Compound & Symmetry & Theory & Imaginary dielectric function ε2 (interband only) at 0.5 eV & Imaginary dielectric function ε2 (interband only) at 0.75 eV & Imaginary dielectric function ε2 (interband only) at 1 eV & Imaginary dielectric function ε2 (interband only) at 1.25 eV & Imaginary dielectric function ε2 (interband only) at 1.5 eV & Imaginary dielectric function ε2 (interband only) at 2 eV \\
\hline
Y2RuPt & P4/mmm & r2SCAN meta-GGA & 84 & 60 & 50 & 33 & 20 & 16 \\
Eu-Pb compound EuPb3 & Pm-3m, cubic & r2SCAN meta-GGA & 134 & 111 & 81 & 64 & 46 & 17 \\